DFT-r2SCAN predicts that a neutral vacant F site (Va_{F}) (5-fold site) in Cs₂ZnF₅ in P4/mmm (32-atom supercell) has a density of states within about 0.4 eV of the Fermi level of 0.473 states/eV per atom. DFT-PBEsol gives a Co dopant on a Ni site (Co_{Ni}) (next to 3 Cu and 9 Ni) in NiCu in R-3m (25% Co substitution) a density of states within about 0.4 eV of the Fermi level of 0.898 states/eV per atom, a spin polarisation near the Fermi level of -29.45 %, a net spin moment of the cell of 2.211 μB and a largest spin moment on one atom of 1.657 μB.